- tetragonal Bi₂ZnLa in P4/nmm: r2SCAN+rVV10 reflectance (450 nm) 56 %, reflectance (550 nm) 58 %, reflectance (633 nm) 58 %, reflectance (650 nm) 57 %
- trigonal Bi₂AgBa₃O₉ in P-3m1: r2SCAN meta-GGA reflectance (450 nm) 24 %, reflectance (550 nm) 23 %, reflectance (633 nm) 24 %, reflectance (650 nm) 24 %
- trigonal Nb₂CTeSe in P3m1: r2SCAN+rVV10 reflectance (450 nm) 48 %, reflectance (550 nm) 41 %, reflectance (633 nm) 43 %, reflectance (650 nm) 42 %
- Ca6Ag5Au in Cmmm: r2SCAN meta-GGA reflectance (450 nm) 51 %, reflectance (550 nm) 65 %, reflectance (633 nm) 65 %, reflectance (650 nm) 63 %
- tetragonal RhNbBaAs₂ in I-4m2: r2SCAN meta-GGA reflectance (450 nm) 40 %, reflectance (550 nm) 47 %, reflectance (633 nm) 39 %, reflectance (650 nm) 37 %
- orthorhombic CuRhTi in Pnma: r2SCAN meta-GGA reflectance (450 nm) 51 %, reflectance (550 nm) 54 %, reflectance (633 nm) 53 %, reflectance (650 nm) 53 %
- rhombohedral AlMg₃Ba₂ in R-3m: r2SCAN meta-GGA reflectance (450 nm) 50 %, reflectance (550 nm) 58 %, reflectance (633 nm) 60 %, reflectance (650 nm) 60 %
- Sr2NiPt3Al4 in P-4m2: r2SCAN meta-GGA reflectance (450 nm) 60 %, reflectance (550 nm) 65 %, reflectance (633 nm) 65 %, reflectance (650 nm) 64 %
- Ca4Ni4Si3 in Cmcm: r2SCAN meta-GGA reflectance (450 nm) 46 %, reflectance (550 nm) 48 %, reflectance (633 nm) 56 %, reflectance (650 nm) 57 %
- monoclinic Al₂Pd₆Ti in C2/m: r2SCAN meta-GGA reflectance (450 nm) 54 %, reflectance (550 nm) 63 %, reflectance (633 nm) 62 %, reflectance (650 nm) 62 %
- orthorhombic Cu₂AsSe₂S in Cmc2₁: r2SCAN meta-GGA reflectance (450 nm) 32 %, reflectance (550 nm) 30 %, reflectance (633 nm) 22 %, reflectance (650 nm) 24 %
- orthorhombic PtRh₅V₂ in Amm2: r2SCAN meta-GGA reflectance (450 nm) 73 %, reflectance (550 nm) 73 %, reflectance (633 nm) 72 %, reflectance (650 nm) 71 %